DFT (PBEsol) gives Zr₃MoCu₂ [#123] a DOS near EF (about ±0.2 eV) of 1.097 states/eV per atom, a G_VRH of 36.86 GPa, an aggregate Young's modulus Y (VRH) of 101.4 GPa, a stiffness matrix element C11 of 186.7 GPa, a stiffness matrix element C12 of 122.3 GPa and a stiffness matrix element C13 of 111.5 GPa.